First-principles data

- methylated amorphous SiO2 (a model of SiOCH), with 2.8 Si-CH3 and 1.4 OH per nm², butylphosphonic acid adsorbed, 1.45 nm² cell: transition-state theory on optB88-vdW//r2SCAN+rVV10 (remark: not checked against measurements; one patch of a glass that a learned potential made; the slab may have a lower form) activation energy of non-dissociative desorption at 250 °C (Arrhenius) 1.33 eV, log10 of the molecular desorption rate constant in s⁻¹ at 150 °C 3.6, log10 of the molecular desorption rate constant in s⁻¹ at 250 °C 6.6, log10 of the molecular desorption rate constant in s⁻¹ at 350 °C 8.7, log10 of the molecular desorption rate constant in s⁻¹ at 450 °C 10.1
- bare Ru(0001), bis(ethylcyclopentadienyl)ruthenium adsorbed on a full inhibitor layer of butylphosphonic acid (bound by BuPO3H2 → PC4H10O3* + ½ H2; 5.7 per nm²), 1.57 nm² cell: transition-state theory on r2SCAN+rVV10 (remark: not checked against measurements; the reference layer relaxed to a lower form; with estimated vibrations) activation energy of non-dissociative desorption at 250 °C (Arrhenius) 0.67 eV, log10(A$_{des}$ / s⁻¹) for molecular desorption at 250 °C 18.2, log10 of the molecular desorption rate constant in s⁻¹ at 150 °C 10.3, log10 of the molecular desorption rate constant in s⁻¹ at 250 °C 11.8, log10 of the molecular desorption rate constant in s⁻¹ at 350 °C 12.8
- O-precovered Mo(110) (θ = 0.5 ML, threefold hollows, 2×1 structure), RuO4 adsorbed, lateral cell area: 1.12 nm²: transition-state theory on rev-vdW-DF2//r2SCAN+rVV10 (remark: not checked against measurements; includes a rearrangement of the surface; the adsorbed molecule has a nearly broken bond) activation energy of non-dissociative desorption at 250 °C (Arrhenius) 6.28 eV, log10 of the molecular desorption rate constant in s⁻¹ at 150 °C -57.1, log10 of the molecular desorption rate constant in s⁻¹ at 250 °C -42.8, log10 of the molecular desorption rate constant in s⁻¹ at 350 °C -33.1, log10 of the molecular desorption rate constant in s⁻¹ at 450 °C -26.2
- amorphous Si3N4 with 4.3 NH2 and 4.3 NH per nm², MoOF4 adsorbed on a full inhibitor layer of acetylacetone (enol) (bound by Hacac + NH2* → C5H7O2* + NH3; 3.4 per nm²), less one molecule per cell,, 1.16 nm² cell: transition-state theory on r2SCAN+rVV10 (remark: not checked against measurements; one patch of a glass that a learned potential made; the slab has a lower form; with estimated vibrations) activation energy of non-dissociative desorption at 400 °C (Arrhenius) 1.28 eV, log10(A$_{des}$ / s⁻¹) for molecular desorption at 400 °C 17.5, log10 of the molecular desorption rate constant in s⁻¹ at 250 °C 5.1, log10 of the molecular desorption rate constant in s⁻¹ at 400 °C 7.9, log10 of the molecular desorption rate constant in s⁻¹ at 550 °C 9.6
- bare TiN(100), octylphosphonic acid adsorbed, 1.78 nm² cell: transition-state theory on r2SCAN+rVV10 (remark: not checked against measurements; crowded by its periodic images; the adsorbed molecule has all but reacted) activation energy of non-dissociative desorption at 250 °C (Arrhenius) 2.17 eV, log10(A$_{des}$ / s⁻¹) for molecular desorption at 250 °C 22.8, log10 of the molecular desorption rate constant in s⁻¹ at 150 °C -3.1, log10 of the molecular desorption rate constant in s⁻¹ at 250 °C 1.9, log10 of the molecular desorption rate constant in s⁻¹ at 350 °C 5.2, log10 of the molecular desorption rate constant in s⁻¹ at 450 °C 7.6
- clean Cu(111), phenol adsorbed, lateral cell area: 0.88 nm²: transition-state theory on optB88-vdW//r2SCAN+rVV10 (remark: not checked against measurements) activation energy of non-dissociative desorption at 250 °C (Arrhenius) 0.66 eV, log10 of the molecular desorption rate constant in s⁻¹ at 150 °C 8.5, log10 of the molecular desorption rate constant in s⁻¹ at 250 °C 10.0, log10 of the molecular desorption rate constant in s⁻¹ at 350 °C 11.0, log10 of the molecular desorption rate constant in s⁻¹ at 450 °C 11.7
- clean Co(0001), MoO2Cl2 adsorbed on a full inhibitor layer of 3-hexyne (bound by hexyne → C6H9* + ½ H2; 3.4 per nm²), less one molecule per cell,, lateral cell area: 1.47 nm²: transition-state theory on r2SCAN+rVV10 (remark: not checked against measurements; the reference layer relaxed to a lower form; with estimated vibrations) activation energy of non-dissociative desorption at 400 °C (Arrhenius) 2.58 eV, log10(A$_{des}$ / s⁻¹) for molecular desorption at 400 °C 17.2, log10 of the molecular desorption rate constant in s⁻¹ at 250 °C -7.7, log10 of the molecular desorption rate constant in s⁻¹ at 400 °C -2.1, log10 of the molecular desorption rate constant in s⁻¹ at 550 °C 1.4
- amorphous Al2O3 with 7.2 OH per nm², HfCl4 adsorbed on a full inhibitor layer of acetic acid (bound by AcOH + OH* → C2H3O2* + H2O; 5.4 per nm²), 1.11 nm² cell: transition-state theory on ωB97M-V//r2SCAN+rVV10 (remark: not checked against measurements; one patch of a glass that a learned potential made; the reference layer relaxed to a lower form; the slab has a lower form; with estimated vibrations) activation energy of non-dissociative desorption at 250 °C (Arrhenius) 1.96 eV, log10 of the molecular desorption rate constant in s⁻¹ at 150 °C -4.6, log10 of the molecular desorption rate constant in s⁻¹ at 250 °C -0.1, log10 of the molecular desorption rate constant in s⁻¹ at 350 °C 2.9
- amorphous HfO2 with 6.7 OH per nm², (cyclopentadienyl)tris(dimethylamido)hafnium adsorbed on a full inhibitor layer of butylphosphonic acid (bound by BuPO3H2 + OH* → PC4H10O3* + H2O; 3.3 per nm²), less one molecule per cell,, 1.19 nm² cell: transition-state theory on ωB97M-V//r2SCAN+rVV10 (remark: not checked against measurements; one patch of a glass that a learned potential made; with estimated vibrations) activation energy of non-dissociative desorption at 250 °C (Arrhenius) 1.21 eV, log10 of the molecular desorption rate constant in s⁻¹ at 150 °C 4.6, log10 of the molecular desorption rate constant in s⁻¹ at 250 °C 7.4, log10 of the molecular desorption rate constant in s⁻¹ at 350 °C 9.3
- clean W(110), bis(ethylbenzene)molybdenum adsorbed on a full inhibitor layer of (dimethylamino)trimethylsilane (bound by SiMe3(NMe2) → SiC5H14N* + ½ H2; 2.0 per nm²), lateral cell area: 1.48 nm²: transition-state theory on optB88-vdW//r2SCAN+rVV10 (remark: not checked against measurements; a structure isn't fully relaxed; with estimated vibrations) activation energy of non-dissociative desorption at 250 °C (Arrhenius) 0.89 eV, log10 of the molecular desorption rate constant in s⁻¹ at 150 °C 7.9, log10 of the molecular desorption rate constant in s⁻¹ at 250 °C 9.9, log10 of the molecular desorption rate constant in s⁻¹ at 350 °C 11.3
- amorphous TiO2 with 4.1 OH per nm², HfCl4 adsorbed on a full inhibitor layer of aniline (bound by aniline + OH* → C6H6N* + H2O; 2.7 per nm²), less one molecule per cell,, 1.46 nm² cell: transition-state theory on r2SCAN+rVV10 (remark: not checked against measurements; one patch of a glass that a learned potential made; with estimated vibrations) activation energy of non-dissociative desorption at 250 °C (Arrhenius) 2.38 eV, log10(A$_{des}$ / s⁻¹) for molecular desorption at 250 °C 17.8, log10 of the molecular desorption rate constant in s⁻¹ at 150 °C -10.6, log10 of the molecular desorption rate constant in s⁻¹ at 250 °C -5.1, log10 of the molecular desorption rate constant in s⁻¹ at 350 °C -1.5
- non-crystalline Ta$_{2}$O$_{5}$ with 4.7 surface OH groups per square nanometer, HfCl4 adsorbed on a full inhibitor layer of (dimethylamino)trimethylsilane (bound by SiMe3(NMe2) + H* → SiC3H9* + C2H7N; 3.9 per nm²), less one molecule per cell,, lateral cell area: 1.27 nm²: transition-state theory on ωB97M-V//r2SCAN+rVV10 (remark: not checked against measurements; one patch of a glass that a learned potential made; the slab has a lower form; with estimated vibrations) activation energy of non-dissociative desorption at 250 °C (Arrhenius) 0.95 eV, log10 of the molecular desorption rate constant in s⁻¹ at 150 °C 6.2, log10 of the molecular desorption rate constant in s⁻¹ at 250 °C 8.3, log10 of the molecular desorption rate constant in s⁻¹ at 350 °C 9.8